Calculated properties

Within HSE06, rhombohedral ZnLuAsO (space group R$\bar{3}$m, rhombohedral) is found to have a formation energy from the elements of -1.9 eV atom⁻¹. Within LDA, orthorhombic Al$_2$GaScN$_4$ (space group Cmmm, orthorhombic) (+2% biaxial strain in the (100) plane) is found to have a calculated energy band gap of 2.1 eV. MgTa2O5 (space group Cmcm) was studied in r2SCAN+rVV10, where its calculated energy band gap equals 0.0 eV. rhombohedral Cu$_4$CaAs$_2$ (space group R$\bar{3}$m, rhombohedral) (+4.5% shear strain between [0001] and [1-100]) was studied in BEEF-vdW, where its mean density of states in a window of roughly ±0.2 eV centred on E$_F$ equals 0.172 states/eV per atom, its strain energy per atom equals 1.961 meV per atom and its shearing stress equals 0.869 GPa. orthorhombic SnInAgTi (space group Pmmm, orthorhombic) was studied in HSE06, where its mean density of states in a window of roughly ±0.2 eV centred on E$_F$ equals 0.367 states/eV per atom and its average band velocity magnitude at E$_F$ equals 5.836 10⁵ m/s. monoclinic CoMnP$_4$ (space group P2/m, monoclinic) (on the lattice of MnRuP4) was studied in r²SCAN, where its minimum optical phonon frequency ω$_{min}$ at the Γ point (imaginary modes negative) equals 184.0 1/cm. Within r²SCAN, Ta4Nb4MnFe (space group Cmmm) (+2.4% uniaxial strain along [010], other dimensions held) (remark: without LO-TO splitting) is found to have a highest phonon wavenumber at q = 0 (without LO–TO splitting) of 254 1/cm. ZrTaNb (space group P3m1) was studied in PBEsol, where its θ$_D$ from elastic constants equals 234.2 K. tetragonal SnPbSe$_2$ (space group P4/mmm, tetragonal) (+1.6% biaxial strain in the (001) plane, other dimensions held) was studied in PET-OMAD-S (machine-learned potential), where its strain energy per atom equals 5.547 meV per atom and its average in-plane stress (tensile positive) equals 1.964 GPa. Within PBEsol, tetragonal Zn$_2$Mg$_3$Se$_5$ (space group I$\bar{4}$m2, tetragonal) (+3% uniaxial strain along [110], other dimensions held) (remark: without LO-TO splitting) is found to have a highest phonon wavenumber at q = 0 (without LO–TO splitting) of 325 1/cm. rhombohedral TaMgN$_2$ (space group R$\bar{3}$m, rhombohedral) was studied in PET-OMat-S (machine-learned potential), where its modulus of rigidity (Hill average) equals 137.0 GPa, its Hill Young's modulus E$_H$ equals 337.6 GPa, its elastic constant C$_{11}$ equals 434.4 GPa, its elastic constant C$_{12}$ equals 139.3 GPa, its elastic constant C$_{13}$ equals 88.14 GPa and its elastic constant C$_{33}$ equals 396.6 GPa. Within r²SCAN, tetragonal Zn$_4$RuMn (space group P4/mmm, tetragonal) (remark: doubtful: it relaxed to a cell whose proportions differ from the given one's by over 8%; without LO-TO splitting) is found to have a highest phonon wavenumber at q = 0 (without LO–TO splitting) of 224 1/cm.